First-principles data

HSE gives a Sc_{Fe}^0 center in hexagonal FeMn3Sc2 (space group P63/mmc, hexagonal) (36-atom cell, from the pure elements) (remark: doubtful: it includes the strain energy of another functional's geometry) an energy of formation of -5.45 eV.